Simulation summary

HISS predicts that the (11-20) BaCaS2 surface in P63/mmc (10.4 Å film) has a calculated band gap of 3.29 eV.

r2SCAN gives VPt2Ni in F222 a calculated band gap of 0.00 eV.

OFR2 predicts that IrGeSe in P21 has a calculated band gap of 0.84 eV.

HSE06 gives a thin film exposing the (110) face of Ti5Ru3 (about 9 Å thick, with Fe for the outermost Ru) a calculated band gap of 0.00 eV.